Calculated properties

crystal  space group  case  functional  remark  result
Mn1 Pt1 Rh3  P2₁/m  (010) surface, 7.6 Å thick layer  BEEF-vdW  not the ground state  calculated band gap 0.00 eV
Ba3 O9 W2  R-3c  Se incorporated on the W sublattice (Se_W), 1 out of 4  DFT-HSE06  -  lattice constant a 10.08 Å; lattice constant c 14.22 Å; mean distance from the doped site to its 3 nearest neighbours 1.720 Å; change in volume per atom -0.551 %
Ir1 Mn1 Si1 Zr1  F-43m  -  DFT-r2SCAN  doubtful  mean electron effective mass 1.33 electron masses
Cd1 O3 V1  Pnma  (100) surface, 7.1 Å thick layer  PBEsol+SOC  -  net magnetic moment 0.20 μB per atom